Computed values

1. IrAl3 (space group No. 194), Sb-on-Ir substitution (Sb_Ir), 5.56% Sb substitution: DFT-r2SCAN mean density of states in a window of roughly ±0.4 eV centred on EF 0.213 states/eV per atom
2. YRhPt (space group No. 12), Ag-on-Rh substitution (Ag_Rh), 1 out of 12: r²SCAN+SOC mean density of states in a window of roughly ±0.4 eV centred on EF 0.700 states/eV per atom
3. Y3Cu2Ga9 (space group C2/m), Al substituting for Ga (6-fold site), 1 in 18: HISS (remark: doubtful: the cells may differ in a second way, such as a distortion that only some of them made, so their differences needn't come from the stated change) mean density of states in a window of roughly ±0.4 eV centred on EF 0.267 states/eV per atom
4. TaPt (space group No. 129): r²SCAN+SOC mean density of states in a window of roughly ±0.4 eV centred on EF 0.458 states/eV per atom
5. φ-AgIn2 (space group No. 140): r²SCAN+rVV10 (remark: doubtful: the k-mesh, or the interpolation on it, may be too coarse) mean density of states in a window of roughly ±0.4 eV centred on EF 0.338 states/eV per atom
6. Zr2Pd9Zn (space group No. 123), Ti-on-Zr substitution (Ti_Zr), 1 out of 4: DFT-PBEsol mean density of states in a window of roughly ±0.4 eV centred on EF 0.537 states/eV per atom
7. Ba2Ir3AgSn4 (space group No. 21), Al-on-Sn substitution (Al_Sn) (site 1 of 3), 1 out of 12: OFR2 mean density of states in a window of roughly ±0.4 eV centred on EF 0.684 states/eV per atom
8. CaMgCu (space group No. 14), Sn-on-Mg substitution (Sn_Mg), 1 out of 8: WC mean density of states in a window of roughly ±0.4 eV centred on EF 0.544 states/eV per atom
9. V2GaC (space group P63/mmc): DFT-HSE06 mean density of states in a window of roughly ±0.4 eV centred on EF 0.420 states/eV per atom
10. Ba2Al7Ge (space group P-4m2), Si substituting for Al (site 3 of 5), 1 in 28: r²SCAN+rVV10+SOC mean density of states in a window of roughly ±0.4 eV centred on EF 0.251 states/eV per atom
11. Ta3MoW4B4 (space group Amm2): DFT-r2SCAN mean density of states in a window of roughly ±0.4 eV centred on EF 0.389 states/eV per atom, E_mix (ref. TaWB and MoWB, both P4/mbm) -6.905 meV atom⁻¹
12. Zr3Ti2TaN6 (space group No. 12), O-on-N substitution (O_N) (site 2 of 2), 1 out of 18: SG4 mean density of states in a window of roughly ±0.4 eV centred on EF 0.393 states/eV per atom